Calculated properties

## TiBr2 (Fm-3m)
WC results
largest spin moment on one atom: 1.477 μB

## nickel sulphide (NiS) (P6_3/mmc), on the lattice of NiSe
HSEsol results
largest spin moment on one atom: 1.588 μB
expt.: unstrained NiS (P63/mmc): ordered moment = 1.5 μB (for Ni, just below the first-order magnetic transition)

## KVF3 (Pm-3m), on the lattice of KMgF3
RPBE results
largest spin moment on one atom: 2.721 μB

## A15 V3Co, on the lattice of V3Ir
revPBE results
largest spin moment on one atom: 0.000 μB

## ScNiBi (F-43m), on the lattice of YNiBi
MS2 results
largest spin moment on one atom: 0.000 μB

## titanium nickel stannide (TiNiSn) (F-43m), on the lattice of HfNiSn
PBEsol results
largest spin moment on one atom: 0.000 μB

## TiF2 (Fm-3m)
HSE06 results
largest spin moment on one atom: 1.472 μB

## TiNiGe (F-43m), on the lattice of TiNiSb
WC results
largest spin moment on one atom: 0.000 μB

## TiCl2 (Fm-3m)
rSCAN results
largest spin moment on one atom: 1.663 μB

## double perovskite Ba2LaIrO6 (R-3)
SCAN results
largest spin moment on one atom: 1.193 μB

## CoNi3Al4 (Im-3m)
PBE results
remark: doubtful
largest spin moment on one atom: 0.592 μB

## MoAu3 (Fm-3m)
PBE results
remark: not the ground state
largest spin moment on one atom: 1.138 μB